PBEsol predicts that tetragonal InGaAsP (space group No. 115) (+1.5% uniaxial strain along [001]) has a minimum optical phonon frequency ω_min at the Γ point (imaginary modes negative) of 48.20 1/cm.